{"compound": "ILaNa2O6", "space_group": "No. 148", "method": "DFT-r2SCAN", "hole mass (harmonic mean over directions) [m_e]": 2.082}